First-principles data

With PBEsol, we obtain for a neutral O vacancy in Ba2ZnReO6 in Fm-3m (40-atom cell, from the pure elements) a formation energy of 5.03 eV.

Calculations on the (10-10) face of Co3 Ge1 Y2 in P63/mmc (4.5 Å thick) with r2SCAN yield a work function of 2.93 eV.

Calculations on the (1 0 0) face of Al5 Ni2 Ta1 Ti2 in P4/mbm (12.9 Å thick) with PBEsol yield a density of states within about 0.2 eV of the Fermi level of 0.572 states/eV per atom.

With HSE06, we obtain for the (10-10) face of Ni5 Pd1 in P-3m1 (4.4 Å thick) (remark: doubtful: the cells may be in different spin or electronic states, so their differences needn't come from the stated change) a density of states within about 0.2 eV of the Fermi level of 0.288 states/eV per atom, a spin polarisation near the Fermi level of -9.59 % and a largest spin moment on one atom of 1.139 μB.

Calculations on MgYScPd3 in I4/mmm with r2SCAN+D3(BJ) yield a formation energy of -0.84 eV/atom.

With HSEsol, we obtain for the (11-20) face of Hf1 La1 O6 Sb1 in P312 (5.4 Å thick) a calculated smallest direct gap of 4.201 eV.

With r2SCAN+SOC, we obtain for a neutral germanium antisite on the rhodium site (Ge_Rh) (5-fold site) in Ge7 Rh5 in I4mm (supercell of 36 atoms) a density of states within about 0.4 eV of the Fermi level of 0.340 states/eV per atom.

With r2SCAN+D3(BJ), we obtain for cadmium substituting for indium (Cd_In) (site 1 of 2) in Cl3 In1 K1 in R3 (1 in every 8 substituted) a calculated widest gap near the Fermi level of 1.470 eV and a calculated gap between filled and empty levels of 0.000 eV.

With HSE03, we obtain for a (11-20) film of BeZnS2 (about 7 Å thick ({110} on the underlying cubic axes)) an ionization potential of 6.86 eV.

Calculations on Rb substituting for Ba in BaSrHfZrO6 in P21 (1 in 4) with HSE06 (remark: doubtful: it includes the strain energy of another functional's geometry) yield a substitution energy of 5.60 eV.

Calculations on neutral fluorine in an interstitial position (F_i) in S1 Se1 Zr1 in Pnma (relative to the pure elements, supercell of 24 atoms) with vdW-DF3-opt2 (remark: doubtful: it includes the strain energy of another functional's geometry) yield a formation energy of -2.62 eV.

With PBEsol, we obtain for Au2 Ca1 Ge1 S4 in I222 a hole mass (harmonic mean over directions) of 0.513 m_e.

With PBEsol, we obtain for W substituting for Nb (site 1 of 2) in HfZrNb2N4 in P3m1 (1 in 8) a density of states within about 0.4 eV of the Fermi level of 0.276 states/eV per atom.

Calculations on the (1 1 0) face of Nb1 Ti1 V1 in P4/nmm (4.5 Å thick) with LDA yield a work function of 4.07 eV.

Calculations on B4 Co2 La2 Rh3 in Fmmm with PBEsol yield a density of states within about 0.4 eV of the Fermi level of 0.396 states/eV per atom.

Calculations on S1 Se5 Zr3 in P3m1 with HSE06+D3(BJ) yield a calculated widest gap near the Fermi level of 0.992 eV and a calculated gap between filled and empty levels of 0.992 eV.